## aqueous [SeO2(OH)]⁻, trigonal pyramidal, singlet
ωB97M-V/SMD//B3LYP-D4 with no outer waters results
IAO charge on Se: 1.70 e
mean IAO charge per oxido ligand: -1.1 e
intrinsic atomic orbital (IAO) charge of the hydroxo ligand: -0.49 e
maximum hydrogen IAO charge: 0.399 e